## HgBa (Pm-3m, no. 221)
DFT-r2SCAN results
mass density: 7.77 g/cm3
decomposition energy (negative if stable): -46 meV atom⁻¹
cohesive energy E<sub>c</sub>: 1.84 eV per atom
D(E<sub>F</sub>): 0.69 per eV per atom

## CrScO<sub>4</sub> (Cmm2, no. 35)
Boltzmann equation in r2SCAN+U results
relative contribution of phonon coherences to the lattice thermal conductivity at room temperature (BTE, r2SCAN+U): 8.62 %
r2SCAN+U BTE mode-averaged phonon linewidth normalized by frequency at room temperature: 4.55 %